Calculated properties

rhombohedral Y6WO12(10-11)/tetragonal CuGaS2(110) junction / r2SCAN+rVV10 with HSE06 band edges / VBM of Y6WO12 relative to CuGaS2: -2.04 eV / CBM of Y6WO12 relative to CuGaS2: 0.191 eV